Calculated properties

- cubic nickel ditelluride (NiTe$_{2}$) [Pa$\bar{3}$]: DFT (PBEsol) isotropic shear modulus μ (Hill approximation) 40.83 GPa, VRH-averaged elastic modulus E 106.9 GPa, stiffness matrix element C11 155.0 GPa, stiffness matrix element C12 63.00 GPa, stiffness matrix element C44 37.71 GPa, polycrystalline Poisson's ratio ν (Hill average) 0.310
- La3LuS4TeSe [P1]: DFT (PBEsol) isotropic shear modulus μ (Hill approximation) 15.33 GPa, VRH-averaged elastic modulus E 41.02 GPa, highest Gamma-point phonon wavenumber of the calculated cell 302.5 1/cm, E$_{mix}$ (ref. Lu$_{4}$S$_{4}$TeSe and La$_{4}$S$_{4}$TeSe, both C2/m) 20.41 meV per atom, polycrystalline Poisson's ratio ν (Hill average) 0.338, longitudinal wave speed c$_{L}$ in a polycrystal 3.583 km s⁻¹
- rhombohedral TiP$_{2}$S$_{6}$ [R3]: PET-OMAD-S+D3(BJ) (machine-learned potential) isotropic shear modulus μ (Hill approximation) 22.67 GPa, VRH-averaged elastic modulus E 52.43 GPa, stiffness matrix element C11 75.81 GPa, stiffness matrix element C12 14.89 GPa, stiffness matrix element C13 2.76 GPa, stiffness matrix element C33 46.56 GPa
- triclinic AgAlGeSeS$_{3}$ [P1]: MACE-MPA-0 (machine-learned potential) isotropic shear modulus μ (Hill approximation) 16.42 GPa, VRH-averaged elastic modulus E 42.50 GPa, highest Gamma-point phonon wavenumber of the calculated cell 413.1 1/cm, E$_{mix}$ (ref. AgAlGeSe$_{4}$ and AgAlGeS$_{4}$, both I$\bar{4}$) 5.760 meV per atom, polycrystalline Poisson's ratio ν (Hill average) 0.294, longitudinal wave speed c$_{L}$ in a polycrystal 3.824 km s⁻¹
- monoclinic ordered Cd$_{0.6}$Hg$_{0.2}$Zn$_{0.2}$S$_{0.2}$Te$_{0.8}$ [Cm]: MACE-MPA-0 (machine-learned potential) isotropic shear modulus μ (Hill approximation) 14.29 GPa, VRH-averaged elastic modulus E 38.04 GPa, highest Gamma-point phonon wavenumber of the calculated cell 248.9 1/cm, E$_{mix}$ (ref. Cd$_{4}$ZnSTe$_{4}$ and Hg$_{4}$ZnSTe$_{4}$, both Cm) 11.69 meV per atom, polycrystalline Poisson's ratio ν (Hill average) 0.331, longitudinal wave speed c$_{L}$ in a polycrystal 3.135 km s⁻¹
- Pb2Ag2SeTeF2 [P4mm]: DFT (PBEsol) isotropic shear modulus μ (Hill approximation) 22.96 GPa, VRH-averaged elastic modulus E 61.35 GPa, stiffness matrix element C11 100.6 GPa, stiffness matrix element C12 49.46 GPa, stiffness matrix element C13 50.90 GPa
- triclinic ordered BeZn$_{2}$Se$_{2}$S$_{0.5}$Te$_{0.5}$ [P1]: PET-MAD-S 1.6 (machine-learned potential) isotropic shear modulus μ (Hill approximation) 34.18 GPa, VRH-averaged elastic modulus E 86.80 GPa, polycrystalline Poisson's ratio ν (Hill average) 0.270, longitudinal wave speed c$_{L}$ in a polycrystal 4.689 km s⁻¹, S-wave velocity of the polycrystalline material 2.632 km s⁻¹, elastic-constant Debye temperature T$_{D}$ 315.2 K
- monoclinic TeSe$_{3}$O$_{12}$ [P2]: MACE-MPA-0 (machine-learned potential) isotropic shear modulus μ (Hill approximation) 39.72 GPa, VRH-averaged elastic modulus E 101.2 GPa, highest Gamma-point phonon wavenumber of the calculated cell 656.9 1/cm, E$_{mix}$ (ref. TeO$_{3}$ and SeO$_{3}$, both Pnna) 10.82 meV per atom, polycrystalline Poisson's ratio ν (Hill average) 0.273, longitudinal wave speed c$_{L}$ in a polycrystal 5.168 km s⁻¹
- Cd2Zn2S3Se [Cmm2]: Stillinger-Weber (force field) isotropic shear modulus μ (Hill approximation) 35.27 GPa, VRH-averaged elastic modulus E 90.39 GPa, polycrystalline Poisson's ratio ν (Hill average) 0.281, longitudinal wave speed c$_{L}$ in a polycrystal 4.922 km s⁻¹, S-wave velocity of the polycrystalline material 2.714 km s⁻¹, elastic-constant Debye temperature T$_{D}$ 316.6 K
- tetragonal ordered AlP$_{0.25}$As$_{0.5}$Sb$_{0.25}$ [P$\bar{4}$m2]: r2SCAN meta-GGA isotropic shear modulus μ (Hill approximation) 42.49 GPa, VRH-averaged elastic modulus E 106.9 GPa, stiffness matrix element C11 139.3 GPa, stiffness matrix element C12 28.27 GPa, stiffness matrix element C13 53.95 GPa
- cubic ZrPtPb [F$\bar{4}$3m]: PET-OMAD-S (machine-learned potential) isotropic shear modulus μ (Hill approximation) 55.37 GPa, VRH-averaged elastic modulus E 145.5 GPa, stiffness matrix element C11 191.2 GPa, stiffness matrix element C12 99.53 GPa, stiffness matrix element C44 62.83 GPa, polycrystalline Poisson's ratio ν (Hill average) 0.314
- CsCl-type caesium iodide, pressure: 0.5 GPa: PET-OMAD-S (machine-learned potential) isotropic shear modulus μ (Hill approximation) 9.03 GPa, VRH-averaged elastic modulus E 22.61 GPa, stiffness matrix element C11 27.93 GPa, stiffness matrix element C12 8.80 GPa, stiffness matrix element C44 8.69 GPa, polycrystalline Poisson's ratio ν (Hill average) 0.252; vs experiment: CsI (CsCl type, Pm-3m) at ambient pressure: shear modulus 7.3 GPa, C44 6.29 GPa (single crystal, 298 K, adiabatic); CsI (Pm-3m) at ambient pressure: C11 24.5 GPa (single crystal, 293 K, ultrasonic), C12 6.7 GPa (single crystal, 298 K, adiabatic); CsI (cubic, Pm-3m) at ambient pressure: Young's modulus 18 GPa (293 K, polycrystal average from single-crystal data), Poisson's ratio 0.27 (293 K, polycrystal average from single-crystal data)
- Cs2Pt3Te4 [Fmmm]: PET-MAD-S 1.6 (machine-learned potential) isotropic shear modulus μ (Hill approximation) 7.95 GPa, VRH-averaged elastic modulus E 20.78 GPa, polycrystalline Poisson's ratio ν (Hill average) 0.308, longitudinal wave speed c$_{L}$ in a polycrystal 1.984 km s⁻¹, S-wave velocity of the polycrystalline material 1.046 km s⁻¹, elastic-constant Debye temperature T$_{D}$ 106.8 K
- tetragonal Ba$_{2}$Mg$_{2}$P$_{2}$O [I4/mmm]: MACE-MPA-0 (machine-learned potential) isotropic shear modulus μ (Hill approximation) 32.53 GPa, VRH-averaged elastic modulus E 79.69 GPa, stiffness matrix element C11 99.96 GPa, stiffness matrix element C12 46.64 GPa, stiffness matrix element C13 23.39 GPa, stiffness matrix element C33 65.78 GPa
- orthorhombic AlGaTe$_{3}$ [Cmc2$_{1}$]: PET-OMat-S+D3(BJ) (machine-learned potential) isotropic shear modulus μ (Hill approximation) 15.55 GPa, VRH-averaged elastic modulus E 40.01 GPa, polycrystalline Poisson's ratio ν (Hill average) 0.286
- NaLiGa2S4 [I-4]: PET-OMAD-S (machine-learned potential) isotropic shear modulus μ (Hill approximation) 14.96 GPa, VRH-averaged elastic modulus E 39.88 GPa, stiffness matrix element C11 68.69 GPa, stiffness matrix element C12 29.20 GPa, stiffness matrix element C13 34.53 GPa, stiffness matrix element C33 39.17 GPa
- orthorhombic SrAuZn [Imma]: PET-OMat-S (machine-learned potential) isotropic shear modulus μ (Hill approximation) 19.33 GPa, VRH-averaged elastic modulus E 51.05 GPa, polycrystalline Poisson's ratio ν (Hill average) 0.320, longitudinal wave speed c$_{L}$ in a polycrystal 2.966 km s⁻¹, S-wave velocity of the polycrystalline material 1.525 km s⁻¹, elastic-constant Debye temperature T$_{D}$ 178.0 K
- Cu4Hg2SiGeS8 [Pm]: PET-OMAD-S (machine-learned potential) isotropic shear modulus μ (Hill approximation) 26.74 GPa, VRH-averaged elastic modulus E 71.95 GPa, highest Gamma-point phonon wavenumber of the calculated cell 489.9 1/cm, E$_{mix}$ (ref. Cu$_{2}$HgSiS$_{4}$ and Cu$_{2}$HgGeS$_{4}$, both Pmn21) 0.616 meV per atom, polycrystalline Poisson's ratio ν (Hill average) 0.345, longitudinal wave speed c$_{L}$ in a polycrystal 4.534 km s⁻¹
- monoclinic RbTaSI$_{4}$ [C2]: rVV10 isotropic shear modulus μ (Hill approximation) 10.47 GPa, VRH-averaged elastic modulus E 26.11 GPa, polycrystalline Poisson's ratio ν (Hill average) 0.247, longitudinal wave speed c$_{L}$ in a polycrystal 2.458 km s⁻¹, S-wave velocity of the polycrystalline material 1.425 km s⁻¹
- rhombohedral FrBiF$_{6}$ [R$\bar{3}$]: DFT (PBEsol) isotropic shear modulus μ (Hill approximation) 5.28 GPa, VRH-averaged elastic modulus E 13.25 GPa, stiffness matrix element C11 19.27 GPa, stiffness matrix element C12 4.41 GPa, stiffness matrix element C13 2.87 GPa
- Al4Ga2Sb5As [R3]: MACE-MPA-0 (machine-learned potential) isotropic shear modulus μ (Hill approximation) 26.22 GPa, VRH-averaged elastic modulus E 67.46 GPa, stiffness matrix element C11 88.74 GPa, stiffness matrix element C12 38.65 GPa, stiffness matrix element C13 29.13 GPa, stiffness matrix element C33 102.8 GPa
- rhombohedral K$_{2}$LuTlI$_{6}$ [R3]: PET-OMAD-S (machine-learned potential) isotropic shear modulus μ (Hill approximation) 3.85 GPa, VRH-averaged elastic modulus E 10.50 GPa, stiffness matrix element C11 19.27 GPa, stiffness matrix element C12 12.30 GPa, stiffness matrix element C13 10.62 GPa, stiffness matrix element C33 13.19 GPa
- tetragonal La$_{2}$RuPd [P4/mmm]: PET-OMat-S (machine-learned potential) isotropic shear modulus μ (Hill approximation) 18.11 GPa, VRH-averaged elastic modulus E 50.42 GPa, stiffness matrix element C11 132.6 GPa, stiffness matrix element C12 46.78 GPa, stiffness matrix element C13 54.06 GPa, stiffness matrix element C33 125.6 GPa
- S₂Se₂VW [P6̄m2]: HSE06+D3(BJ) isotropic shear modulus μ (Hill approximation) 47.57 GPa, VRH-averaged elastic modulus E 115.8 GPa, stiffness matrix element C11 221.5 GPa, stiffness matrix element C12 61.54 GPa, stiffness matrix element C13 12.61 GPa, stiffness matrix element C33 83.61 GPa